First-principles data

La2Pt3Al4Sn in P-4m2, neutral aluminum-on-platinum antisite defect (4-fold site), pure-element reservoirs, 30-atom supercell / optPBE-vdW (remark: doubtful: it includes the strain energy of another functional's geometry) / ΔEf: 1.33 eV
Y3Tl in R-3m, substitutional mercury on the thallium site, (111)-oriented, in-plane biaxial strain of +0.75%, 1 of 9 sites doped / SOGGA / substitution energy E_sub: 0.08 eV
Mg3Ru in I4/mmm / r²SCAN / formation energy from the elements: 0.04 eV atom⁻¹
Ta8Sn in I4/mmm, (1 0 0)-oriented surface, film thickness 4.9 Å / r²SCAN / workfunction: 3.62 eV
ordered AgZnAl0.75Ga0.25Te3 in P1 / GGA-PBEsol (remark: doubtful) / hole eff. mass (directional harmonic avg.): 0.595 m0
RbLiPdF6 in P312 / HSE12s / calculated smallest direct gap: 5.349 eV
BaTiO3 in Amm2, Rb substituting for Ba, 1 in 8 / GGA-PBEsol (remark: doubtful) / M_tot per cell: 0.384 μ_B / largest atomic spin magnetic moment: 0.024 μ_B
Co2FeAl in Fm-3m, W substituting for Al, 1 in 8 / HSE / density of states N(E) averaged over approximately EF ± 0.4 eV: 0.209 states/eV per atom / DOS spin polarization near EF: 36.98 % / M_tot per cell: 43 μ_B / largest atomic spin magnetic moment: 3.240 μ_B
ordered Cd0.2Zn0.8S0.4Se0.6 in R3m / GGA-PBEsol / electron effective mass m*: 0.11 m0
Cd6Se5Te in Pm, As substituting for Se (site 3 of 5), 1 in 10 / r²SCAN / unit cell dimension a: 7.500 Å / lattice parameter b: 4.392 Å / cell parameter along the c axis: 10.85 Å / average distance from the impurity site to the 4 nearest atoms: 2.605 Å / volume change per atom: -0.370 %
Mg4IrCu in P4/mmm, (1 0 1)-oriented surface, film thickness 9.1 Å / GGA-PBEsol / workfunction: 3.22 eV
CaNiGa4 in Pmma / PET-OMat-S (machine-learned potential) / formation energy from the elements: -0.40 eV atom⁻¹
Ag in Fm-3m, (311) surface, 4.9 Å film / GGA-PBEsol / workfunction: 4.32 eV; vs experimental value: Ag (Fm-3m): work function 4.5 eV (approximate value)
Cu2NiAsS4 in I-42m / GGA-PBEsol / mean atomic volume: 17.4 A^3/atom
ordered Mg0.5Cd0.5S0.75Te0.25 in Cmmm, neutral tellurium-site vacancy, 32-site supercell / GGA-PBEsol / density of states N(E) averaged over approximately EF ± 0.4 eV: 0.110 states/eV per atom
ordered InP0.75As0.25 in P3m1, (11-20)-oriented surface, film thickness 10.5 Å / GGA-PBEsol / surface formation energy: 0.57 J m⁻²